Calculated properties

hexagonal HfNi3Be2 (space group #191)
functional: DFT (r2SCAN)
density: 9.20 g/cm^3
E_compound − E_competing phases: 15 meV atom⁻¹
cohesive energy per atom: 5.11 eV/atom
DOS at E_F: 0.40 per eV per atom

tetragonal Mn2FeOF5 (space group #113)
functional: r2SCAN+U
density: 4.15 g/cm^3